Calculated properties

According to DFT (r2SCAN), an As-on-Ga antisite defect in CuAu-I ordered InGaAs2 (overall spin moment 1 μB when the defect charge is +1, 0 μB when it is 0) (remark: one charge would lose its carrier to a band; this method missed its lab check) has a transition level above valence band (+1/0) of 0.32 eV and a transition level below conduction band (+1/0) of -0.02 eV. At the G0W0@r2SCAN + r2SCAN relaxation energies level, a Li-on-B substitution in cubic boron phosphide (remark: not converged with the cell's size; not checked against measurements) shows a transition level above valence band (+1/0) of 0.44 eV, a transition level above valence band (0/-1) of 0.84 eV and a transition level above valence band (-1/-2) of 1.34 eV. At the r2SCAN+rVV10 with HSE06 band edges level, a C-on-Sb substitution in stibnite antimony trisulfide (Wyckoff 4c, CN = 5 (S), d_avg = 2.70 Å) (remark: this method missed its lab check) shows a transition level above valence band (+1/0) of 1.29 eV, a transition level below conduction band (+1/0) of 0.54 eV, a transition level above valence band (0/-1) of 1.56 eV and a transition level below conduction band (0/-1) of 0.27 eV. According to DD-r2SCAN, a Ru-on-Si substitution in 3C-silicon carbide (overall spin moment 1 μB when the defect charge is +1, 0 μB when it is 0) has a transition level above valence band (+1/0) of 0.97 eV and a transition level below conduction band (+1/0) of 1.63 eV. According to hybrid DFT (HSE06), a Ga–vacancy defect pair (Ga_Al–Vac_O) in α-alumina (μ_tot(q = +2) = 0 μB, μ_tot(q = +1) = 1 μB, q = +1 in a metastable atomic configuration) (remark: one charge is never the lowest (negative U)) has a transition level above valence band (+2/+1) of 3.48 eV and a transition level below conduction band (+2/+1) of 4.64 eV. At the DFT (r2SCAN) level, Be on Ga's site next to a vacancy of Ga in zinc-blende GaAs [F-43m] (net spin 0 μB at charge 0 and 1 μB at charge -1, in a metastable form at charge -1) (remark: the same atoms are lower as another defect; the spin is unsure; may be a broken-symmetry spin state; this method missed its lab check) shows a transition level above valence band (0/-1) of 0.20 eV and a transition level below conduction band (0/-1) of 0.76 eV. At the hybrid DFT (HSE06) level, As on Si's site next to Pt on Si's site in diamond cubic Si [Fd-3m] (net spin 1 μB at charge 0 and 2 μB at charge -1) (remark: the spin is unsure) shows a transition level above valence band (0/-1) of 1.01 eV and a transition level below conduction band (0/-1) of 0.13 eV. According to hybrid DFT (HSE06), a vanadium-on-Zr substitution in monoclinic zirconia [P2_1/c] (overall spin moment 1 μB when the defect charge is 0, 2 μB when it is -1) has a transition level above valence band (0/-1) of 2.49 eV and a transition level below conduction band (0/-1) of 2.80 eV. According to DD-r2SCAN, a C–Na defect pair (C_Si–Na_i) in alpha-quartz silica (ground-state configuration in each charge state) (remark: the pair may not be bound; not checked against measurements) has a transition level above valence band (+2/+1) of 1.92 eV, a pressure coefficient of the transition level's height above the valence band (+2/+1) of -114 meV/GPa and a pressure coefficient of the transition level's depth below the conduction band (+2/+1) of 243 meV/GPa. At the hybrid DFT (HSE06) level, vanadium (V, which isn't a vacancy) on Al's site in rhombohedral LaAlO3 [R-3c] (net spin 0 μB at charge +2 and 1 μB at charge +1) shows a transition level above valence band (+2/+1) of 1.58 eV and a transition level below conduction band (+2/+1) of 3.88 eV. At the DFT (r2SCAN) level, B on C's site next to S on C's site in C [Fd-3m] (in its lowest form at each charge) shows a transition level above valence band (0/-1) of 4.26 eV, a pressure coefficient of the transition level's height above the valence band (0/-1) of 5 meV/GPa and a pressure coefficient of the transition level's depth below the conduction band (0/-1) of 0 meV/GPa. At the hybrid DFT (HSE06) level, Zn on Hf's site in HfSiO4 [I41/amd] (net spin 2 μB at charge +2 and 1 μB at charge +1) (remark: the same atoms are lower as another defect) shows a transition level above valence band (+2/+1) of 0.08 eV and a transition level below conduction band (+2/+1) of 7.16 eV. According to HSEsol, a Li–Li defect pair (Li_Mg–Li_Mg) in MgO (magnesium oxide) (ground-state configuration in each charge state) (remark: the pair may not be bound; not checked against measurements) has a transition level above valence band (-1/-2) of 0.98 eV, a pressure coefficient of the transition level's height above the valence band (-1/-2) of 11 meV/GPa and a pressure coefficient of the transition level's depth below the conduction band (-1/-2) of 53 meV/GPa. According to DD-RSH-CAM, a Ti-on-Al substitution in Al8SbAs7 [F-43m] (ordered alloy, 16e, As×4 at 2.48 Å on average) (remark: less sure for a partly filled d or f shell; a charge may not be stable; this method missed its lab check) has a transition level above valence band (+1/0) of 0.10 eV and a transition level below conduction band (+1/0) of 1.69 eV. At the hybrid DFT (HSE06) level, a Si–vacancy defect pair (Si_B–Vac_B) in BN (boron nitride) [F-43m] (ground-state configuration in each charge state) (remark: not checked against measurements) shows a transition level above valence band (0/-1) of 2.15 eV, a pressure coefficient of the transition level's height above the valence band (0/-1) of 3 meV/GPa and a pressure coefficient of the transition level's depth below the conduction band (0/-1) of 0 meV/GPa. According to DD-RSH-CAM, an Er-on-B substitution in Al7BN8 [Cm] (atomically ordered alloy) (remark: the carriers may be the host's own; 4f levels left out) has a transition level above valence band (+1/0) of 0.24 eV and a transition level below conduction band (+1/0) of 5.65 eV.